Relaxed structures from a DFT study of F on O's site next to N on O's site in Y2O3 (Ia-3)

They can include metastable forms, forms that only their symmetry keeps from distorting, and reference structures, such as a clean host or a free molecule. Many lattices were held, and may come from another functional. Learned potentials proposed many of the starting structures, and made any amorphous part.

A supercell with the defect (1 F, 1 N, 94 O and 64 Y atoms, charge -1, net moment 1 μB), relaxed in HSE06:
160
Lattice="0 -10.6089 -10.6089 -10.6089 10.6089 0 10.6089 0 -10.6089" pbc="T T T"
O 6.801 -6.68 -20.175
O 9.564 -9.108 -19.841
O 1.389 -1.028 -19.746
Y 7.623 -5.303 -18.572
Y -2.31 0.006 -18.57
Y 5.325 -2.656 -18.226
Y 0.002 2.659 -18.228
O 9.234 -6.346 -17.404
O 3.978 -4.26 -17.413
O 1.383 1.039 -17.405
O 6.35 -6.791 -17.29
N 1.05 -3.795 -17.28
O -1.082 -1.449 -17.299
O 6.81 -3.924 -16.953
O 3.83 -1.371 -16.977
O -1.48 1.392 -16.955
Y 2.664 -2.963 -15.999
Y 7.958 -7.605 -15.915
Y 5.29 -5.302 -15.898
Y -2.632 -2.303 -15.908
Y 0 -0.022 -15.919
Y 5.305 -0.001 -15.909
Y 2.649 2.299 -15.916
O 3.803 -6.678 -14.851
O 9.125 -3.924 -14.87
O -3.818 1.386 -14.87
O -1.446 -3.918 -14.848
O 1.489 -1.426 -14.833
F 1.372 -4.413 -14.498
O 4.211 -3.827 -14.499
O -4.251 -1.488 -14.534
O 6.346 -1.495 -14.535
O 1.042 1.482 -14.537
O -1.041 3.815 -14.535
O 3.925 -9.565 -14.421
O 6.686 -6.347 -14.419
O -1.371 -1.038 -14.402
O 3.922 1.046 -14.428
Y 5.295 -7.948 -13.615
Y 0.015 -2.638 -13.531
Y -2.303 -5.306 -13.271
Y -3.001 0.006 -13.261
Y 2.291 0.011 -13.254
Y 7.604 -0.001 -13.254
Y -2.296 5.306 -13.259
Y 3.037 -5.265 -13.126
Y -0.005 -7.96 -12.929
Y -5.302 -2.654 -12.914
Y 5.31 -2.654 -12.9
Y 0.001 2.657 -12.911
O 1.406 -6.416 -12.131
O -3.937 -4.263 -12.104
O 6.716 -4.263 -12.096
O 3.904 -1.052 -12.109
O -6.684 -1.043 -12.105
O -1.391 1.062 -12.094
O 1.38 4.269 -12.104
O 4.272 -6.778 -11.97
O -1.112 -3.786 -11.998
O 0.967 -1.364 -11.989
O -4.271 1.496 -11.989
O 6.345 1.492 -11.992
O 4.261 3.819 -11.994
O -1.037 6.798 -11.993
O 1.491 -9.245 -11.651
O -1.468 -6.669 -11.667
O -3.817 -1.375 -11.655
O 6.785 -1.379 -11.656
O -1.494 3.924 -11.656
O 3.948 -3.922 -11.569
O 1.488 1.415 -11.649
Y 0.077 -5.231 -10.686
Y 2.583 -2.357 -10.693
Y 2.649 -7.626 -10.6
Y -2.658 -2.997 -10.603
Y -7.963 -2.303 -10.614
Y -5.306 -0.003 -10.614
Y -0.003 0.035 -10.587
Y 5.287 -0.011 -10.604
Y 10.601 -0.005 -10.609
Y -2.656 2.305 -10.609
Y 7.963 2.319 -10.615
Y 2.652 3.02 -10.598
Y -5.259 5.298 -10.581
Y 0.001 5.309 -10.601
Y 5.302 5.304 -10.607
Y -2.638 7.615 -10.604
O -1.498 -1.371 -9.555
O -6.792 1.373 -9.563
O 3.807 1.381 -9.567
O 1.489 6.685 -9.618
O -1.514 9.253 -9.579
O 1.508 -3.917 -9.496
O -3.795 3.911 -9.54
O 1.061 -6.784 -9.244
O -4.254 -3.818 -9.227
O -6.341 -1.496 -9.235
O 4.258 -1.5 -9.236
O -1.068 1.503 -9.217
O 1.036 3.812 -9.229
O -4.239 6.794 -9.213
O -1.366 -4.251 -9.135
O 1.372 -1.049 -9.132
O -3.929 1.035 -9.119
O 6.677 1.054 -9.128
O -6.671 4.247 -9.107
O 3.937 4.259 -9.128
O -1.39 6.344 -9.128
Y 0.002 -2.654 -8.298
Y -5.302 2.645 -8.296
Y 5.3 2.659 -8.306
Y 0.024 7.943 -8.28
Y 2.312 -5.309 -7.952
Y -7.611 -0.007 -7.968
Y -2.308 -0.002 -7.952
Y 3 -0.02 -7.976
Y -3 5.308 -7.957
Y 2.283 5.345 -7.93
Y 0.01 2.633 -7.615
Y -5.307 7.962 -7.616
O -3.92 -1.042 -6.788
O 1.38 1.021 -6.8
O -1.408 4.219 -6.828
O -6.677 6.348 -6.79
O -3.933 9.566 -6.794
O 1.044 -3.815 -6.667
O -1.046 -1.495 -6.679
O -6.349 1.486 -6.683
O 4.258 1.488 -6.686
O -4.269 3.812 -6.677
O 1.468 3.888 -6.354
O 3.813 -1.384 -6.348
O -1.49 1.368 -6.341
O -9.121 3.918 -6.348
O -3.8 6.682 -6.333
Y -0.064 5.314 -5.456
Y -2.649 -2.305 -5.3
Y 0.004 -0.006 -5.305
Y 5.303 0 -5.309
Y 2.649 2.31 -5.302
Y -2.658 2.985 -5.299
Y -10.605 5.304 -5.303
Y -5.303 5.304 -5.304
Y -7.954 7.606 -5.304
O 1.492 -1.387 -4.261
O -3.821 1.374 -4.258
O -6.8 3.924 -4.262
O 1.045 1.476 -3.929
O -1.065 3.802 -3.937
O -6.347 6.795 -3.924
O -1.381 -1.046 -3.808
O -3.931 4.256 -3.814
O -9.225 6.347 -3.812
Y 0.003 -2.655 -3.001
Y -5.311 2.652 -2.999
Y 2.302 -0.002 -2.653
Y -7.607 5.307 -2.649
O -1.387 1.047 -1.494
O -9.567 9.12 -1.389
O -6.789 6.689 -1.05
